formula	space group	case	theory	remark	result
BeCu2SiS4	Aem2	-	r2SCAN+D3(BJ)	doubtful	hole mass (harmonic mean over directions) 1.105 m_e
trigonal HfCSi2O8	P3	-	PBEsol	-	hole mass (harmonic mean over directions) 2.531 m_e
monoclinic C6H18SSi2	C2/c	under an applied pressure of 8 GPa	EV93	doubtful	hole mass (harmonic mean over directions) 3.075 m_e
hexagonal IrCsS2	P6_3/mmc	-	SCAN	-	hole mass (harmonic mean over directions) 0.805 m_e
LiO2I	C2/c	-	PBEsol	doubtful: the gap is so narrow that the bands may be inverted	hole mass (harmonic mean over directions) 0.566 m_e
rhombohedral Zn3Be2Se2Te3	R3m	-	MGGAC	-	hole mass (harmonic mean over directions) 0.377 m_e
rhombohedral GaBN2	R3m	-	SCAN	-	hole mass (harmonic mean over directions) 0.558 m_e
trigonal GaIn7Se4S4	P3m1	under an applied pressure of 2 GPa	SCAN+rVV10	-	hole mass (harmonic mean over directions) 0.265 m_e
In2F3	C2/m	-	vdW-DF	doubtful	hole mass (harmonic mean over directions) 0.919 m_e
rhombohedral TaRbBr6	R-3m	-	HSE06	doubtful: two programs disagree under PBEsol	hole mass (harmonic mean over directions) 1.772 m_e
monoclinic Hf3Y4Si3O18	Cm	same cell size and shape as Y4Hf3Ti3O18	HSE06	doubtful	hole mass (harmonic mean over directions) 2.013 m_e
BeHg3S4	P-43m	-	PBEsol	-	hole mass (harmonic mean over directions) 0.865 m_e; shear modulus (Hill average) 22.90 GPa; Young's modulus (Hill average) 61.75 GPa; elastic constant C11 86.17 GPa; elastic constant C12 58.66 GPa